* GeGa2O4 [Ama2], -2% biaxial strain in the (010) plane: HSE12 calculated electronic band gap 5.07 eV
* ordered In0.25Ga0.75P [Pm, monoclinic], under 3 GPa: HSE06 hybrid DFT calculated minimum direct band gap 1.944 eV
* Rb2GeF2Cl4 [C2/m, monoclinic]: r²SCAN+SOC average volume per atom 25.4 Å3/atom
* antiperovskite InSc3N [Pm-3m, cubic]: WC mean density of states in a window of roughly ±0.4 eV centred on E_F 0.459 states/eV per atom
* Ga2MgO4 [Cmcm, orthorhombic]: DFT (PBEsol) Voigt–Reuss–Hill shear modulus 89.07 GPa, VRH Young's modulus 231.1 GPa, Poisson's ratio ν_H in the Hill approximation 0.297, polycrystalline longitudinal elastic wave velocity v_l 7.344 km s⁻¹, transverse elastic wave velocity in the polycrystal 3.943 km s⁻¹
* beta-MoSi2 [P6_222, hexagonal], +1.8% shear deformation between [1-100] and [0001]: AM05 (remark: doubtful: the gap is so narrow that the bands may be crossed or inverted) calculated minimum direct band gap 0.545 eV
* titanite-type CaGe2O5 [C2/c, monoclinic], (001) biaxial strain, ε = +2%: SOGGA11-X calculated electronic band gap 6.54 eV
* Lu2NiZnSi2 [Pmm2]: r2SCAN meta-GGA formation energy per atom -0.72 eV atom⁻¹